4H-SiC (P63mc), Be on Si's site next to Mg on Si's site, on the quasi-cubic site of Si and the quasi-cubic site of Si, net spin 0 μB at charge -2 and 1 μB at charge -3, in a metastable form at charge -3; DFT-r2SCAN (remark: the spin is unsure; the pair isn't bound at some charges; such energies were too low in their lab check); photon energy of vertical emission on electron capture at charge -2, if radiative 1.06 eV; Franck-Condon photoionization energy for electron release from charge -3 1.60 eV; photon energy of vertical emission on hole capture at charge -3, if radiative 1.00 eV; vertical photoionisation energy for hole release from charge state -2 1.55 eV
AlN, P_N defect, total magnetic moment 1 μB for q = +1 and 0 μB for q = 0; DFT-r2SCAN (remark: such energies were too low in their lab check); photon energy of vertical emission on electron capture at charge +1, if radiative 3.69 eV; vertical photoionisation energy for hole release from charge state +1 1.22 eV
m-HfO2, V_O–V_O center, at O sites with 4 Hf neighbors (average 2.20 Å) and 4 Hf neighbors (average 2.20 Å), spin moment 1 μB in the -1 charge state and 0 μB in the -2 charge state; DFT-r2SCAN (remark: the spin is unsure; the host also self-traps holes; such energies were too low in their lab check); photon energy of vertical emission on hole capture at charge -2, if radiative 3.90 eV
GaN, N_i–H_i center, total magnetic moment 1 μB for q = +1 and 0 μB for q = 0; DFT-r2SCAN (remark: such energies were too low in their lab check); photon energy of vertical emission on electron capture at charge +1, if radiative 0.38 eV; Franck-Condon photoionization energy for electron release from charge 0 2.05 eV; photon energy of vertical emission on hole capture at charge 0, if radiative 0.32 eV; vertical photoionisation energy for hole release from charge state +1 1.98 eV
beta-Ga2O3 (C2/m, #12), V_Ga–S_O center, with the Ga site 4-coordinated by O (⟨d⟩ = 1.84 Å) and the O site 3-coordinated by Ga (⟨d⟩ = 1.91 Å), net spin moment 1 μ_B at q = -2, 0 μ_B at q = -3; DFT-r2SCAN (remark: one charge is never the lowest (negative U); the host also self-traps holes; such energies were too low in their lab check); photon energy of vertical emission on hole capture at charge -3, if radiative 1.30 eV
m-ZrO2, C_i defect, net spin moment: 0 μB for charge +4, 1 μB for charge +3, metastable defect configuration for charge +3; DFT-HSE06 (remark: one charge is never the lowest (negative U); such energies were too low in their lab check); photon energy of vertical emission on electron capture at charge +4, if radiative 0.63 eV; Franck-Condon photoionization energy for electron release from charge +3 4.20 eV
GaSb, O_Sb defect, total magnetic moment 0 μB for q = +1 and 1 μB for q = 0; HISS (remark: one charge is never the lowest (negative U); such values missed their lab check); photon energy of vertical emission on electron capture at charge +1, if radiative 0.19 eV; Franck-Condon photoionization energy for electron release from charge 0 0.83 eV; photon energy of vertical emission on hole capture at charge 0, if radiative 0.25 eV; vertical photoionisation energy for hole release from charge state +1 0.89 eV
α-quartz SiO2, K_i–C_O center, total magnetic moment 1 μB for q = 0 and 0 μB for q = -1; DFT-HSE06 (remark: such energies were too low in their lab check); photon energy of vertical emission on electron capture at charge 0, if radiative 2.44 eV; Franck-Condon photoionization energy for electron release from charge -1 4.80 eV; photon energy of vertical emission on hole capture at charge -1, if radiative 3.02 eV; vertical photoionisation energy for hole release from charge state 0 5.38 eV